Computed values

compound & space group & system & theory & remark & result \\
\hline
interstitial O in amorphous Ga-Zn oxide (Ga:Zn = 2:1) & - & at a site where it rests at charge 0 as a peroxide ion, with O bonded to Zn at 1.94 Å, Ga at 2.20 Å, and O bonded to Ga at 1.90 Å, Zn at 2.00 Å & DD-PBE0 & a learned potential made the glass; not checked against measurements, and a related check on crystals missed; one site in one model & transition level ε(0/−2) measured down from the CBM 1.82 eV; transition level ε(0/−2) measured from the VBM 2.80 eV \\
ZnF$_2$ bulk phase & P42/mnm & etch reaction ZnF2(s) + 2 H(Me2amd)(g) → Zn(Me2amd)2(g) + 2 HF(g) (Me2amd = N,N'-dimethylacetamidinate) & HSE06-D3(BJ)//r2SCAN+rVV10 & only r2SCAN+rVV10 has a lab check's verdict & energy change of the overall reaction per etched atom 2.44 eV \\
orthorhombic TiSi$_2$ & No. 63 & $\mathrm{Ti_{Si}}$ center, the 4c Si site whose nearest neighbor is Si at 2.51 Å & RPBE + defect scattering theory & not checked against measurements & orientationally averaged specific residual resistivity (dilute limit) 73.3 μΩ cm per at.% \\
C + Ca system (two neutral atoms in free space) & - & lowest electronic state found, the interaction energy over the bare nuclei's repulsion & scalar-relativistic r2SCAN & not checked against measurements & interatomic screening function at 0.1 Å separation 0.518; interatomic screening function at 0.125 Å separation 0.455; interatomic screening function at 0.15 Å separation 0.404; interatomic screening function at 0.2 Å separation 0.322; interatomic screening function at 0.25 Å separation 0.255; interatomic screening function at 0.3 Å separation 0.203 \\
gas-phase dissociative electron attachment e⁻ + triazole → C2H2N3 (SMILES C1=NC=N[N]1) + H⁻ & - & parent molecule: 1,2,4-triazole & PBE0-D3(BJ)//ωB97X-D3(BJ) & not checked against measurements & thermodynamic threshold energy at 0 K 4.03 eV \\
4H-SiC(0001), with one H on each top Si atom, after replacing 6.1 H per nm² by F & - & reaction H(surface) + 1/2 F2(g) → F(surface) + 1/2 H2(g), 0.98 nm² cell & r2SCAN+rVV10 & this method missed its lab check on metals; on the hexagonally stacked one of this polytype's two terraces & mean reaction energy between zero coverage and this coverage -4.20 eV \\
TiH(NH$_2$)Cl(a) → TiH(NH$_2$)(a) + Cl(a) on TiN(100)-N/Ti & - & - & r2SCAN+rVV10//rev-vdW-DF2 & the same calculation in rev-vdW-DF2 missed its lab check & barrier height from the adsorbed reactant to the transition state 1.23 eV \\
a free-standing (100) film of 6 cation layers cut from antipolar orthorhombic (Pbca) HfO2 & - & indexed on a 10.0 × 5.2 × 5.0 Å cell, with 1 × (O replaced by NH) on each face per 26 Å² cell & one-shot HSE06 on r2SCAN+rVV10 orbitals and geometries & not checked against measurements; sensitive to the arrangement of H; the k-mesh can miss a band edge & ionization energy averaged over both surfaces 6.35 eV; average electron affinity (EA) of the top and bottom surfaces 2.04 eV; theoretical bandgap (counting any surface states) 4.31 eV \\